homogeneous gas reaction in which Pt(CH3)2(CO)2 oxidatively adds CH3CH2I to afford Pt(C2H5)(CH3)2I(CO)2; ωB97X-D3(BJ); q_Hirshfeld(Pt) in the first reactant: 0.27 e; length of the carbon–iodine bond that reacts in the second reactant: 2.13 Å; C-I Mayer BO (reacting bond, reactant 2): 1.03; Hirshfeld charge of the reacting C atom in the second reactant: -0.08 e
the gas-phase oxidative addition Pt(CH3)2(cod) + PH3 → PtH(CH3)2(PH2)(cod), cod: 1,5-cyclooctadiene; ωB97X-D3(BJ); q_Hirshfeld(Pt) in the first reactant: 0.36 e; length of the phosphorus–hydrogen bond that reacts in the second reactant: 1.42 Å; P-H Mayer BO (reacting bond, reactant 2): 0.98; q_Hirshfeld(P) in reactant 2: 0.02 e